Computed values

Compound	Space group	Functional	Remark	Result
C12H17ClFNO	P2_1, No. 4	r²SCAN+rVV10	-	volume 8.7 Å³/atom
Y5W2C7	Cmmm, No. 65	DFT (r2SCAN)	-	colour CIELAB (L*) 71; colour CIELAB (a*) -3; colour CIELAB (b*) -1; colour CIELAB (C*) 3
BaLa4	I4/mmm, No. 139	DFT (r2SCAN)	-	volume 42.9 Å³/atom
Cs2PuCl6	P-3m1	r²SCAN+U	-	sizes of spin moments (with spin-orbit coupling, Pu) 3.68 μB; net spin moment (with spin-orbit coupling) 3.86 μB per formula unit
Al3C	R-3m, No. 166	DFT (r2SCAN)	-	formation energy -0.01 eV/atom
Y3Sc3IrSi2	P-62m, No. 189	DFT (r2SCAN)	-	field gradient Vzz (Si) 0.21 ×10²¹ V/m²; field gradient's asymmetry (Si) 0.00
La5Pt2In	I4/mcm	DFT (r2SCAN)	-	magnetisation 0.020 T; spin polarisation at Fermi level 3 %
SrCa5Mn4Ga2O16	Pm, No. 6	r²SCAN+U	-	resistivity times mean free path along worst axis 136 ×10⁻¹⁶ Ω m²; spin polarisation of current 100 %
C12H9NO4S2	P-1, No. 2	r²SCAN+rVV10	-	mean Bader charge (C) -0.02 e; mean Bader charge (H) 0.15 e; mean Bader charge (O) -1.37 e; mean Bader charge (N) -1.44 e; mean Bader charge (S) 2.93 e
PtSeS	C2/m, No. 12	hybrid DFT (HSE06)	-	calculated least direct gap 1.62 eV; calculated band gap with spin-orbit coupling 1.21 eV; calculated least direct gap with spin-orbit coupling 1.63 eV
Cu2TcI6	R-3, No. 148	r²SCAN+rVV10	-	Curie Weiss temperature -146 K
Sc4C5	Pbam, No. 55	DFT (r2SCAN)	-	resistivity times mean free path along worst axis 24.4 ×10⁻¹⁶ Ω m²
TiNi2Cu	I4/mmm, No. 139	DFT (r2SCAN)	-	field gradient Vzz (Ti) -0.09 ×10²¹ V/m²; field gradient's asymmetry (Ti) 0.00; quadrupole coupling size (Ti) 0.518 MHz; highest NQR line (Ti) 0.111 MHz; field gradient Vzz (Ni) 0.10 ×10²¹ V/m²; field gradient's asymmetry (Ni) 0.00
Sr6P2NS	P2_1/c, No. 14	r²SCAN+rVV10	-	volume 28.3 Å³/atom
Ba3Cu2Fe2O5Se2	I4/mmm, No. 139	DFT (r2SCAN)	-	electron density of states mass 19 m_e; effective density of conduction states at 300 K 2.1e+21 per cm³; distance to the next conduction band of its spin 0.00 eV; hole mass 1.0 m_e; hole density of states mass 3.0 m_e; effective density of valence states at 300 K 1.3e+20 per cm³
Sr3EuIrO6	R-3c, No. 167	DFT (r2SCAN)	-	nearest neighbours (Ir–O) 2.09 Å; nearest neighbours (Eu–O) 2.35 Å; nearest neighbours (Sr–O) 2.55 Å
LiCe2GaS5	Cmc2_1, No. 36	hybrid DFT (HSE06)	-	calculated least direct gap 2.29 eV
K2Cr2PuS6	C2/m, No. 12	hybrid DFT (HSE06)	-	calculated band gap 1.98 eV
Sc5Mg2Cu2In	P4/mbm	DFT (r2SCAN)	-	unscreened plasma energy of free electrons 3.06 eV; least unscreened plasma energy over polarisations 2.01 eV; lowest plasmon 12.34 eV; plasmonic quality −ε1/ε2 at 633 nm 0.07; sunlight absorbed by an opaque piece 43 %; daylight through a 10 nm film 29 %
AuIn2Se	Cmc2_1, No. 36	r²SCAN+rVV10	-	field gradient Vzz (Se) 8.14 ×10²¹ V/m²; field gradient's asymmetry (Se) 0.20
CaGa2Se2S2	Cccm, No. 66	DFT (r2SCAN)	-	mean Bader basin volume (Ca) 14.9 Å³; mean Bader basin volume (Ga) 12.6 Å³; mean Bader basin volume (Se) 32.5 Å³; mean Bader basin volume (S) 30.2 Å³
SrTa2O3(PO4)2	R-3m, No. 166	DFT (r2SCAN)	-	volume 13.9 Å³/atom
PdSeO3	Pnma, No. 62	DFT (r2SCAN)	-	electrons per atom (filled shells, Pd 4d) 8.5; band centre from the valence band top (filled shells, Pd 4d) -1.68 eV; electrons per atom (filled shells, Se 4p) 2.1; band centre from the valence band top (filled shells, Se 4p) -5.74 eV; electrons per atom (filled shells, O 2p) 4.7; band centre from the valence band top (filled shells, O 2p) -4.08 eV
Zr2ZnP	P2_1/m, No. 11	DFT (r2SCAN)	-	nearest neighbours (Zn–P) 2.46 Å; nearest neighbours (Zr–P) 2.68 Å
Ag2CdCl4	I-42m, No. 121	r²SCAN+rVV10	-	quadrupole coupling size (Cl) 15.1 MHz; highest NQR line (Cl) 7.87 MHz
C10H9CuN3O6PV	P-1	hybrid DFT (HSE06)	-	sizes of the largest moments within atomic spheres (Cu) 0.75 μB
Tl5AmS4	C2/m, No. 12	r²SCAN+rVV10	-	states at the Fermi level 0.20 per eV per atom
Ce3ZnAlS7	P6_3, No. 173	DFT (r2SCAN)	-	calculated least direct gap 0.88 eV
AgMnF4	P2_1/c, No. 14	r²SCAN+U	-	elastic constant (C11) 89.0 GPa; elastic constant (C12) 55.3 GPa; elastic constant (C13) 44.4 GPa; elastic constant (C22) 92.2 GPa; elastic constant (C23) 54.6 GPa; elastic constant (C33) 87.3 GPa
La6C2NSe3	C2/m, No. 12	DFT (r2SCAN)	metallic, and in good metals electrons carry most of the heat	bulk over shear modulus 1.89; longitudinal sound speed 4.87 km/s; transverse sound speed 2.71 km/s; mean sound speed 3.02 km/s; Debye temperature 311 K; minimum lattice thermal conductivity 0.68 W/(m K)
Tl3Ce3HfS8	R-3m, No. 166	r²SCAN+rVV10	-	volume 28.6 Å³/atom
HfTiCo2Sb2	Pm, No. 6	DFT (r2SCAN)	-	bulk modulus 153 GPa